Computed values

r2SCAN gives monoclinic Ca$_3$ZrO$_5$ (C2/m) a D$_{calc}$ of 3.61 g/cm3 and an energy above the convex hull of competing phases of 62 meV atom⁻¹.
r2SCAN predicts that cubic FePd$_7$Be$_8$ (Fd-3m) has a bulk modulus K of 177 GPa.